{"compound": "orthorhombic strontium tin telluride SrSn4Te5", "space_group": "Immm, no. 71", "method": "HSE06 with spin–orbit coupling", "undoped Seebeck coefficient (c, 300 K) [μV/K]": 158, "undoped Seebeck coefficient (c, 600 K) [μV/K]": 85, "undoped Seebeck coefficient (c, 900 K) [μV/K]": 34}
{"compound": "triclinic strontium zinc fluoride SrZnF6", "space_group": "P-1, no. 2", "method": "r²SCAN and HSE06", "electronic permittivity": 3.07, "ionic permittivity": 8.85, "refractive index": 1.75, "birefringence": 0.714, "reflectance below the gap": 0.075, "electronic polarisability [Å³ per formula unit]": 10.2}
{"compound": "monoclinic K2SmP2S7", "space_group": "C2, no. 5", "system": "at a temperature of 300 K", "method": "r²SCAN+rVV10", "lattice thermal conductivity [W/(m K)]": 0.58, "isotopically pure lattice thermal conductivity [W/(m K)]": 0.58, "lattice thermal conductivity in 100 nm grains [W/(m K)]": 0.51, "lattice thermal diffusivity [mm²/s]": 0.42, "isochoric heat capacity [MJ/(m³ K)]": 1.39, "heat capacity weighted anharmonic linewidth percent of frequency": 5.5}
{"compound": "monoclinic cesium sodium cobalt fluoride Cs2NaCoF6", "space_group": "C2/m, no. 12", "method": "r²SCAN+U", "nearest neighbours (Co–F) [Å]": 1.91, "nearest neighbours (Na–F) [Å]": 2.25, "nearest neighbours (Cs–F) [Å]": 3.10}
{"compound": "triclinic strontium rhodium ruthenium oxide Sr2RhRuO8", "space_group": "P1, no. 1", "method": "r²SCAN and HSE06", "electronic permittivity": 6.10, "ionic permittivity": 12.0, "refractive index": 2.47, "birefringence": 1.257, "reflectance below the gap": 0.179, "electronic polarisability [Å³ per formula unit]": 26.1}
{"compound": "monoclinic LiGa(NH2)4", "space_group": "P21, no. 4", "method": "r²SCAN and r²SCAN+rVV10", "remark": "signs depend on the cell's orientation", "Pockels coefficient (r22) [pm/V]": -1.28, "Pockels coefficient (r61) [pm/V]": -1.11, "Pockels coefficient (r52) [pm/V]": 0.49, "Pockels coefficient (r32) [pm/V]": -0.30, "Pockels coefficient (r43) [pm/V]": 0.18, "Pockels coefficient (r41) [pm/V]": 0.09}
{"compound": "AgCd2InS4", "space_group": "I-42m", "method": "DFT-r2SCAN", "remark": "signs depend on the cell's orientation", "second-harmonic coefficient (d14) [pm/V]": -13.0}
{"compound": "monoclinic calcium molybdenum oxide CaMoO4", "space_group": "C2/m, no. 12", "system": "Mo 3d5/2", "method": "DFT-HSE06", "binding energy from the valence band top [eV]": 228.30}